{"compound": "SnGe3O8", "space_group": "Immm", "system": "electrons", "method": "r2SCAN+SOC", "Seebeck coefficient S at T = 600 K and doping concentration 1e+18 cm⁻³ [μV/K]": -404, "Seebeck coefficient S at T = 600 K and doping concentration 1e+19 cm⁻³ [μV/K]": -214, "Seebeck coefficient S at T = 600 K and doping concentration 1e+20 cm⁻³ [μV/K]": -71}
{"compound": "LaTaS4", "space_group": "I41/amd", "system": "positive charge carriers (holes)", "method": "HSE06+SOC", "Seebeck coefficient S at T = 600 K and doping concentration 1e+18 cm⁻³ [μV/K]": 695, "Seebeck coefficient S at T = 600 K and doping concentration 1e+19 cm⁻³ [μV/K]": 497, "Seebeck coefficient S at T = 600 K and doping concentration 1e+20 cm⁻³ [μV/K]": 301, "Seebeck coefficient S at T = 600 K and doping concentration 1e+21 cm⁻³ [μV/K]": 118}
{"compound": "Sc3VO7", "space_group": "C2221", "system": "holes", "method": "HSE06+SOC", "Seebeck coefficient S at T = 600 K and doping concentration 1e+18 cm⁻³ [μV/K]": 699, "Seebeck coefficient S at T = 600 K and doping concentration 1e+19 cm⁻³ [μV/K]": 501, "Seebeck coefficient S at T = 600 K and doping concentration 1e+20 cm⁻³ [μV/K]": 310, "Seebeck coefficient S at T = 600 K and doping concentration 1e+21 cm⁻³ [μV/K]": 153}
{"compound": "ScPSe2S2", "space_group": "P-1", "system": "positive charge carriers (holes)", "method": "HSE06+SOC", "Seebeck coefficient S at T = 600 K and doping concentration 1e+18 cm⁻³ [μV/K]": 715, "Seebeck coefficient S at T = 600 K and doping concentration 1e+19 cm⁻³ [μV/K]": 517, "Seebeck coefficient S at T = 600 K and doping concentration 1e+20 cm⁻³ [μV/K]": 320, "Seebeck coefficient S at T = 600 K and doping concentration 1e+21 cm⁻³ [μV/K]": 134}
{"compound": "Cs2NaAsO4", "space_group": "P21/m", "system": "positive charge carriers (holes)", "method": "r2SCAN+SOC", "remark": "The holes are so heavy that they may hop rather than move in bands, which the calculation assumes", "Seebeck coefficient S at T = 600 K and doping concentration 1e+18 cm⁻³ [μV/K]": 852, "Seebeck coefficient S at T = 600 K and doping concentration 1e+19 cm⁻³ [μV/K]": 653, "Seebeck coefficient S at T = 600 K and doping concentration 1e+20 cm⁻³ [μV/K]": 455, "Seebeck coefficient S at T = 600 K and doping concentration 1e+21 cm⁻³ [μV/K]": 260}
{"compound": "Ba3Sn2O7", "space_group": "Cmmm", "system": "positive charge carriers (holes)", "method": "HSE06+SOC", "Seebeck coefficient S at T = 600 K and doping concentration 1e+18 cm⁻³ [μV/K]": 778, "Seebeck coefficient S at T = 600 K and doping concentration 1e+19 cm⁻³ [μV/K]": 580, "Seebeck coefficient S at T = 600 K and doping concentration 1e+20 cm⁻³ [μV/K]": 386, "Seebeck coefficient S at T = 600 K and doping concentration 1e+21 cm⁻³ [μV/K]": 216}
{"compound": "cubic Ba2BiTaO6", "space_group": "Fm-3m", "system": "mobile electrons", "method": "r2SCAN+SOC", "Seebeck coefficient S at T = 600 K and doping concentration 1e+18 cm⁻³ [μV/K]": -643, "Seebeck coefficient S at T = 600 K and doping concentration 1e+19 cm⁻³ [μV/K]": -446, "Seebeck coefficient S at T = 600 K and doping concentration 1e+20 cm⁻³ [μV/K]": -254, "Seebeck coefficient S at T = 600 K and doping concentration 1e+21 cm⁻³ [μV/K]": -103}
{"compound": "ScAlN2", "space_group": "Pmc21", "system": "positive charge carriers (holes)", "method": "r2SCAN+SOC", "Seebeck coefficient S at T = 600 K and doping concentration 1e+18 cm⁻³ [μV/K]": 671, "Seebeck coefficient S at T = 600 K and doping concentration 1e+19 cm⁻³ [μV/K]": 474, "Seebeck coefficient S at T = 600 K and doping concentration 1e+20 cm⁻³ [μV/K]": 285, "Seebeck coefficient S at T = 600 K and doping concentration 1e+21 cm⁻³ [μV/K]": 140}
{"compound": "BaPtTeO6", "space_group": "P312", "system": "positive charge carriers (holes)", "method": "HSE06+SOC", "remark": "The holes are so heavy that they may hop rather than move in bands, which the calculation assumes", "Seebeck coefficient S at T = 600 K and doping concentration 1e+18 cm⁻³ [μV/K]": 789, "Seebeck coefficient S at T = 600 K and doping concentration 1e+19 cm⁻³ [μV/K]": 591, "Seebeck coefficient S at T = 600 K and doping concentration 1e+20 cm⁻³ [μV/K]": 393, "Seebeck coefficient S at T = 600 K and doping concentration 1e+21 cm⁻³ [μV/K]": 203}
{"compound": "LaBiO4", "space_group": "C2/c", "system": "mobile electrons", "method": "HSE06+SOC", "Seebeck coefficient S at T = 600 K and doping concentration 1e+18 cm⁻³ [μV/K]": -483, "Seebeck coefficient S at T = 600 K and doping concentration 1e+19 cm⁻³ [μV/K]": -288, "Seebeck coefficient S at T = 600 K and doping concentration 1e+20 cm⁻³ [μV/K]": -118}
{"compound": "HgZn2Te3", "space_group": "Cc", "system": "positive charge carriers (holes)", "method": "r2SCAN+SOC", "remark": "The undoped crystal's own electrons and holes change the coefficient by 10 μV/K or more up to 10¹⁸ per cm³ at 900 K, and the second set's often at heavier doping and lower temperature too. Those values hang on the gap, and on giving electrons and holes the same relaxation time. r2SCAN usually makes a gap too narrow. HSE06 gives these bands a gap of 1.14 eV", "Seebeck coefficient S at T = 600 K and doping concentration 1e+18 cm⁻³ [μV/K]": 542, "Seebeck coefficient S at T = 600 K and doping concentration 1e+19 cm⁻³ [μV/K]": 346, "Seebeck coefficient S at T = 600 K and doping concentration 1e+20 cm⁻³ [μV/K]": 165, "Seebeck coefficient S at T = 600 K and doping concentration 1e+21 cm⁻³ [μV/K]": 53}
{"compound": "C11H16N2O6Zn", "space_group": "P1", "system": "positive charge carriers (holes)", "method": "HSE06+SOC", "Seebeck coefficient S at T = 600 K and doping concentration 1e+18 cm⁻³ [μV/K]": 750, "Seebeck coefficient S at T = 600 K and doping concentration 1e+19 cm⁻³ [μV/K]": 552, "Seebeck coefficient S at T = 600 K and doping concentration 1e+20 cm⁻³ [μV/K]": 353, "Seebeck coefficient S at T = 600 K and doping concentration 1e+21 cm⁻³ [μV/K]": 156}